Simulation summary

| formula | system | method | remark | result |
|---|---|---|---|---|
| amorphous TiO2 with 4.1 OH per nm², carrying the product of O-H* + Ru(cymene)(chd) → O-Ru(cymene)(chd·H)* | reaction Ru(cymene)(chd·H)* + H2 → RuH(cymene)(chd·H)* + H* (with that H on an atom that held the fragment, and then RuC16H24 leaves to the gas), 1.46 nm² cell, gas at 10 Pa | transition-state theory on r2SCAN+rVV10 | not checked against measurements; a lower path may exist; one patch of a glass that a learned potential made | log10 of the first-order pre-exponential factor for reaction of the adsorbed species in s⁻¹ at 250 °C 11.3; lg(k/s⁻¹) for the reaction starting from the adsorbed state, 250 °C -0.2 |
| clean (111) facet of Cu | reaction Ru(dmpd)2 → C14H21Ru* + H* (by C-H scission; Ru(dmpd)2 = bis(2,4-dimethylpentadienyl)ruthenium) at a full inhibitor layer of butanethiol (bound by BuSH → C4H9S* + ½ H2; 6.1 per nm²), 1.48 nm² cell, gas at 10 Pa | transition-state theory on optB88-vdW//r2SCAN+rVV10 | not checked against measurements; a surface atom is drawn up, over an unknown barrier; from a constrained structure, not a true saddle; the final products' energy is unknown; with estimated vibrations | log10 of the net rate per site in s⁻¹ at 150 °C, ignoring competing reactions -50.1; log10 of the net rate per site in s⁻¹ at 250 °C, ignoring competing reactions -40.7; log10 of the net rate per site in s⁻¹ at 350 °C, ignoring competing reactions -34.2 |
| amorphous HfO2 surface bearing 6.7 OH groups per nm² | reaction O-H* + HfCl4 → O-HfCl3* + HCl at a full inhibitor layer of methanethiol (bound by MeSH + OH* → CH3S* + H2O; 3.3 per nm²), 1.19 nm² cell, gas at 10 Pa | transition-state theory on r2SCAN+rVV10 | not checked against measurements; one patch of a glass that a learned potential made; with estimated vibrations | Arrhenius activation energy referenced to the adsorbed state at 250 °C 0.53 eV; log10 of the first-order pre-exponential factor for reaction of the adsorbed species in s⁻¹ at 250 °C 13.1; lg(k/s⁻¹) for the reaction starting from the adsorbed state, 250 °C 8.0; log k_b (base 10, backward reaction, s⁻¹) at 250 °C 6.6; −k_B d ln k_des/d(1/T) of the gaseous product at 250 °C 0.37 eV; log₁₀ of the Arrhenius prefactor for desorption of the gaseous reaction product, in s⁻¹, at 250 °C 14.2 |
| (110) face of silicon in which every outermost atom carries one hydrogen atom | reaction Si-H* + RuO4 → Si-(RuO4·H)*, 1.25 nm² cell | rev-vdW-DF2//r2SCAN+rVV10 | r2SCAN+rVV10 missed its lab check on barriers; a lower path may exist | transition-state energy relative to the separated reactants -0.20 eV |
| clean (0001) facet of Ru | reaction Co(iPr-amd)2 → C16H33CoN4* + H* (by C-H scission; Co(iPr-amd)2 = bis(N,N'-diisopropylacetamidinato)cobalt), 1.57 nm² cell, gas at 10 Pa | transition-state theory on optB88-vdW//r2SCAN+rVV10 | r2SCAN+rVV10 missed its lab check on sticking probabilities; assumes that the H is carried off; the adsorbed molecule has a nearly broken bond | log10 of the net rate per site in s⁻¹ at 150 °C, ignoring competing reactions 4.1; log10 of the net rate per site in s⁻¹ at 250 °C, ignoring competing reactions 4.1; log10 of the net rate per site in s⁻¹ at 350 °C, ignoring competing reactions 4.1; log10 of the net rate per site in s⁻¹ at 450 °C, ignoring competing reactions 4.0 |
| clean (110) facet of Ta | MoF6 adsorbed, 1.23 nm² cell | r2SCAN+rVV10 | the adsorbed molecule has a nearly broken bond | adsorption-induced dipole moment per cell, positive if its positive end points away from the surface -0.39 e Å; ΔWF upon adsorption 0.58 eV; ΔZPE for adsorption -0.04 eV; molar entropy of adsorption (harmonic) at 250 °C and 1 bar -144 J/(mol K) |
| uncovered cubic TaN(100) in a distorted form | reaction Ru(dmbd)(CO)3 → C9H9O3Ru* + H* (by C-H scission, with the H going to the surface's N; Ru(dmbd)(CO)3 = tricarbonyl(2,3-dimethylbutadiene)ruthenium), 1.54 nm² cell, gas at 10 Pa | transition-state theory on r2SCAN+rVV10 | this method missed its lab check on sticking probabilities; a structure isn't fully relaxed; includes a rearrangement of the surface; its electronic state is in doubt; the adsorbed molecule has a nearly broken bond; the ideal slab's distortion is peculiar to this cell; with estimated vibrations | log10 of the first-order pre-exponential factor for reaction of the adsorbed species in s⁻¹ at 250 °C 13.6; lg(k/s⁻¹) for the reaction starting from the adsorbed state, 250 °C -4.0 |
| native oxide of Co metal (wurtzite CoO(0001) model, 5.7 bridging OH groups per nm²) | reaction O-H* + Ru(tmm)(CO)3 → O-Ru(CO)3(tmm·H)* (Ru(tmm)(CO)3 = tricarbonyl(trimethylenemethane)ruthenium) at a full inhibitor layer of aniline (bound by aniline + OH* → C6H6N* + H2O; 3.6 per nm²), less one molecule per cell,, 1.40 nm² cell | HSE06-D3(BJ)//r2SCAN+rVV10 | not checked against measurements; a higher saddle may lie on the way; an unconfirmed saddle | transition-state energy relative to the separated reactants 0.58 eV; activation barrier from the adsorbed state 1.33 eV; shift of the transition-state energy by the inhibitor, inhibited less uninhibited surface, each at its best site 0.21 eV |
| clean (110) facet of W | tetrakis(dimethylamido)zirconium adsorbed on a full inhibitor layer of butanethiol (bound by BuSH → C4H9S* + ½ H2; 6.1 per nm²), less one molecule per cell,, 1.48 nm² cell | rev-vdW-DF2//r2SCAN+rVV10 | not checked against measurements; the reference layer relaxed to a lower form | molecular adsorption energy (negative if bound) -0.59 eV |
| SiOCH model surface of methylated a-SiO2 (2.8 Si-CH3/nm², 1.4 OH/nm²) | reaction [C7H17NO2Si]H* + Ru(EtCp)2 → [C7H17NO2Si]Ru(EtCp)* + EtCpH (Ru(EtCp)2 = bis(ethylcyclopentadienyl)ruthenium) at a full inhibitor layer of (3-aminopropyl)triethoxysilane (bound by APTES + H* → SiC7H18NO2* + C2H6O; 0.7 per nm²), 1.45 nm² cell | optB88-vdW//r2SCAN+rVV10 | not checked against measurements; an unconfirmed saddle; one patch of a glass that a learned potential made; the slab may have a lower form | transition-state energy relative to the separated reactants 1.02 eV; activation barrier from the adsorbed state 2.15 eV |
| model native oxide of Mo: a-MoO3, 4.1 OH nm⁻² | reaction [C5H5N]* + Ru(tmm)(CO)3 → [C5H5N]Ru(tmm)(CO)2* + CO (Ru(tmm)(CO)3 = tricarbonyl(trimethylenemethane)ruthenium) at a full inhibitor layer of pyridine (bound by pyridine → C5H4N* + H*; 2.0 per nm²), less one molecule per cell,, 1.46 nm² cell, gas at 10 Pa | transition-state theory on rev-vdW-DF2//r2SCAN+rVV10 | not checked against measurements; a structure isn't fully relaxed; from a constrained structure, not a true saddle; one patch of a glass that a learned potential made; with estimated vibrations | log10 of the net rate per site in s⁻¹ at 150 °C, ignoring competing reactions -22.8; log10 of the net rate per site in s⁻¹ at 250 °C, ignoring competing reactions -18.6; log10 of the net rate per site in s⁻¹ at 350 °C, ignoring competing reactions -15.6 |
| clean (111) facet of Rh | reaction [C6H6N]* + HfCl4 → Cl* + [C6H6N]HfCl3 at a full inhibitor layer of aniline (bound by aniline → C6H6N* + ½ H2; 3.0 per nm²), 0.99 nm² cell | rev-vdW-DF2//r2SCAN+rVV10 | not checked against measurements; its electronic state is in doubt; r2SCAN+rVV10's magnetism here may be an artefact | ΔE_rxn (separated reactants → adsorbed products) -1.29 eV |
| clean (110) facet of Mo | reaction C3H4F3S* → C3H4F3* + S* at a full inhibitor layer of CF3C2H4SH (bound by CF3C2H4SH → C3H4SF3* + ½ H2; 5.9 per nm²), 1.54 nm² cell | transition-state theory on rev-vdW-DF2//r2SCAN+rVV10 | r2SCAN+rVV10 missed its lab check on layers' densities and losses; the top and products are at different molecules of the layer; with estimated vibrations | Arrhenius activation energy E_a,f of the forward step, T = 250 °C 0.54 eV; log10(k_f/s⁻¹) at 250 °C 8.3; log10 of the forward rate per site in s⁻¹ at 250 °C, ignoring the reverse reaction 8.3 |
| bare TiN(100) | reaction MoCl5 → MoCl4* + Cl* at a full inhibitor layer of butanoic acid (bound by nPrCOOH → C4H7O2* + ½ H2; 5.6 per nm²), 1.78 nm² cell | rev-vdW-DF2//r2SCAN+rVV10 | not checked against measurements; an unconfirmed saddle | transition-state energy relative to the separated reactants 1.03 eV; shift of the transition-state energy by the inhibitor, inhibited less uninhibited surface, each at its best site 5.86 eV |
| amorphous WO3 with 4.1 OH per nm² (a model of tungsten's native oxide), carrying the product of O-H* + RuCp2 → O-Ru(C5H5)* + CpH | reaction Ru(C5H5)* + H2 → RuH* + CpH, 1.46 nm² cell, gas at 10 Pa | transition-state theory on r2SCAN+rVV10 | not checked against measurements; one patch of a glass that a learned potential made; the precursor's own reaction is doubtful; with estimated vibrations | Arrhenius activation energy referenced to the adsorbed state at 250 °C 1.10 eV; log10 of the first-order pre-exponential factor for reaction of the adsorbed species in s⁻¹ at 250 °C 9.8; lg(k/s⁻¹) for the reaction starting from the adsorbed state, 250 °C -0.8; log k_b (base 10, backward reaction, s⁻¹) at 250 °C 4.9; −k_B d ln k_des/d(1/T) of the gaseous product at 250 °C 3.32 eV; log₁₀ of the Arrhenius prefactor for desorption of the gaseous reaction product, in s⁻¹, at 250 °C 18.2 |
| β-Si3N4(0001) with 6.0 OH and 6.0 NH per nm², carrying the product of O-H* + Ru(cymene)(chd) → O-Ru(cymene)(chd·H)* | H2 adsorbed, 1.50 nm² cell | HSE06-D3(BJ)//r2SCAN+rVV10 | not checked against measurements; the slab has a lower form | molecular adsorption energy (negative if bound) -0.11 eV |
| clean (0001) facet of Co | reaction Ru(chd)(CO)3 → Ru(CO)3* + chd* (Ru(chd)(CO)3 = tricarbonyl(1,3-cyclohexadiene)ruthenium), 0.84 nm² cell, gas at 10 Pa | transition-state theory on rev-vdW-DF2//r2SCAN+rVV10 | this method missed its lab check on sticking probabilities; crowded by its periodic images; from a constrained structure, not a true saddle; the product can fall back, so it assumes a further step that takes 1 s; with estimated vibrations | log10 of the net rate per site in s⁻¹ at 150 °C, ignoring competing reactions 1.1; log10 of the net rate per site in s⁻¹ at 250 °C, ignoring competing reactions 1.6; log10 of the net rate per site in s⁻¹ at 350 °C, ignoring competing reactions 1.7; log10 of the net rate per site in s⁻¹ at 450 °C, ignoring competing reactions 1.8 |
| amorphous Si2N2O surface model with NH2, OH and NH groups at respective areal densities of 1.7, 3.4 and 3.4 nm⁻² | reaction O-H* + Ru(EtCp)2 → O-Ru(EtCp)* + EtCpH (Ru(EtCp)2 = bis(ethylcyclopentadienyl)ruthenium) at a full inhibitor layer of (dimethylamino)trimethylsilane (bound by SiMe3(NMe2) + H* → SiC3H9* + C2H7N; 2.5 per nm²), less one molecule per cell,, 1.18 nm² cell, gas at 10 Pa | transition-state theory on rev-vdW-DF2//r2SCAN+rVV10 | not checked against measurements; its edge-sharing tetrahedra may be unusually reactive; one patch of a glass that a learned potential made; the slab has a lower form; with estimated vibrations | Arrhenius activation energy referenced to the adsorbed state at 250 °C 2.60 eV; lg(k/s⁻¹) for the reaction starting from the adsorbed state, 250 °C -12.2; log k_b (base 10, backward reaction, s⁻¹) at 250 °C 9.7; lg of the reactive collision probability at the surface at 250 °C -25.3 |
| hydroxylated (0001) surface of hexagonal La2O3 with 10.0 OH groups per nm² | reaction MoO2Cl2 → MoO2Cl* + Cl* at a full inhibitor layer of butanethiol (bound by BuSH + OH* → C4H9S* + H2O; 5.8 per nm²), less one molecule per cell,, 1.20 nm² cell, gas at 10 Pa | transition-state theory on HSE06-D3(BJ)//r2SCAN+rVV10 | not checked against measurements; from a constrained structure, not a true saddle; in the adsorbed product the ligand only bridges to the surface; the product can fall back, so it assumes a further step that takes 1 s; the slab has a lower form; the surface has many forms, and lower ones may exist; the top may be a constrained point on the way into the layer; the top of the way in, as none of the reaction's own was located; with estimated vibrations | log10 of the net rate per site in s⁻¹ at 250 °C, ignoring competing reactions -5.2; log10 of the net rate per site in s⁻¹ at 400 °C, ignoring competing reactions -7.3; log10 of the net rate per site in s⁻¹ at 550 °C, ignoring competing reactions -8.6 |
| amorphous Ta2O5 with 4.7 OH per nm², carrying the product of O-H* + MoO2Br2 → O-MoO2Br* + HBr | reaction MoO2Br* + H2 → MoHO2* + HBr, 1.27 nm² cell, gas at 10 Pa | transition-state theory on HSE06-D3(BJ)//r2SCAN+rVV10 | not checked against measurements; one patch of a glass that a learned potential made; the adsorbed and transition states count from slightly different forms of the surface; the precursor's own reaction is doubtful; the slab has a lower form | log10 of the net rate per site in s⁻¹ at 150 °C, ignoring competing reactions -14.7; log10 of the net rate per site in s⁻¹ at 250 °C, ignoring competing reactions -11.5; log10 of the net rate per site in s⁻¹ at 350 °C, ignoring competing reactions -9.2; log10 of the net rate per site in s⁻¹ at 450 °C, ignoring competing reactions -7.6 |
| clean NiAl(110) surface | reaction [C6H6N]* + Ru(EtCp)2 → EtCp* + [C6H6N]Ru(EtCp) (Ru(EtCp)2 = bis(ethylcyclopentadienyl)ruthenium) at a full inhibitor layer of aniline (bound by aniline → C6H6N* + ½ H2; 4.3 per nm²), less one molecule per cell,, 0.92 nm² cell | r2SCAN+rVV10 | not checked against measurements; a higher saddle may lie on the way; a lower path may exist; from a constrained structure, not a true saddle | transition-state energy relative to the separated reactants 3.32 eV |